Computed values

Calculations on an orthorhombic FeB4(010) slab (thickness t = 5.3 Å) with PBEsol (remark: doubtful) yield an average DOS within approximately ±0.2 eV of the Fermi level of 0.441 states/eV per atom and a maximum atom-resolved spin moment of 0.496 Bohr magnetons.
With r2SCAN+rVV10, we obtain for a 2D sheet of NbSe2 (P63/mmc) (1L) an average DOS within approximately ±0.2 eV of the Fermi level of 0.882 states/eV per atom.
Calculations on Pt3Au (Pm-3m) with PBE yield an average DOS within approximately ±0.2 eV of the Fermi level of 1.097 states/eV per atom.
Calculations on the (010) surface of β-FeB (Pnma) (4.4 Å film) with PBE yield an average DOS within approximately ±0.2 eV of the Fermi level of 0.889 states/eV per atom, a near-E_F spin polarization of -34.60 % and a maximum atom-resolved spin moment of 1.610 Bohr magnetons.
With PBE, we obtain for Nb3Mo4 (C2/m) an average DOS within approximately ±0.2 eV of the Fermi level of 0.548 states/eV per atom.
With PBE, we obtain for a Li2MnCoAs2(001) slab (P-4m2) (thickness t = 12.5 Å) (remark: doubtful) an average DOS within approximately ±0.2 eV of the Fermi level of 0.564 states/eV per atom, a near-E_F spin polarization of -17.48 % and a maximum atom-resolved spin moment of 2.271 Bohr magnetons.
With PBEsol+D3(BJ)-ATM+SOC, we obtain for a (100)-oriented slab of NbWO4 (approximately 10 Å in thickness, {110}-oriented in the parent tetragonal frame, sulfur in place of the outermost oxygen) an average DOS within approximately ±0.2 eV of the Fermi level of 0.540 states/eV per atom.
With PBEsol+D3(BJ), we obtain for a 2D sheet of In2Te3 (R-3m) (thickness of 2 layers) an average DOS within approximately ±0.2 eV of the Fermi level of 0.371 states/eV per atom.
Calculations on a 2D sheet of MoReS2Te2 (Cm) (thickness of 2 layers) with r2SCAN+rVV10 yield an average DOS within approximately ±0.2 eV of the Fermi level of 0.409 states/eV per atom.
Calculations on bcc V with PBE yield an average DOS within approximately ±0.2 eV of the Fermi level of 1.714 states/eV per atom and an average Fermi velocity of 4.074 10⁵ m/s.
Calculations on the (100) surface of Hf4PdCd (C2/m) (5.9 Å film) with PBE yield an average DOS within approximately ±0.2 eV of the Fermi level of 2.158 states/eV per atom.
With PBE, we obtain for the (001) surface of MnP-type ZrTe (Pnma) (14.0 Å film) an average DOS within approximately ±0.2 eV of the Fermi level of 0.826 states/eV per atom.